Simulation summary

BaNiO2 (Cmcm, no. 63) by r2SCAN+rVV10 => density 6.14 g/cm³, energy above competing phases -68 meV/atom, cohesive energy 5.32 eV/atom
Cs2NaLuF6 (Fm-3m) by PBE0 => net magnetic moment 0.0 μB/atom
Ba2LaNbO6 (R-3) by r2SCAN meta-GGA => density 6.18 g/cm³, cohesive energy 6.44 eV/atom
Ag3Al2Te4I (Cm, no. 8) by r2SCANh => formation energy -0.4 eV/atom
Rb3As7 (P-1, no. 2) by r2SCAN meta-GGA => electronic permittivity by r2SCAN 4.93
KAlTiO4 (I-4, no. 82) by r2SCAN meta-GGA => net magnetic moment 0.0 μB/atom
WB2 (Imma) by DFT (PBE) => density 12.80 g/cm³, energy above competing phases 259 meV/atom, cohesive energy 7.05 eV/atom, states at Fermi level 0.41 per eV per atom; vs experimental value: WB2 (hexagonal): density = 12.75 g/cm³
cesium metazirconate (Cmcm, no. 63) by r2SCAN+rVV10 => volume 21 Å³/atom